DFT results

When nickel tantalum oxide (Ni4Ta2O9) (P-3c1, #165) is calculated with r2SCAN+U and HSE06, the static dielectric constant is 13.3.
When As1 B1 F1 H4 N1 O4 (Cc, #9) is calculated with r2SCAN+rVV10, the highest phonon frequency is 3497 cm-1, the mean phonon frequency is 938 cm-1, the Debye temperature of the mean phonon frequency is 1799 K, the widest phonon gap is 1424 cm-1, the zero point energy is 174.4 meV/atom and the isochoric specific heat at 298 K is 0.806 J/(g K).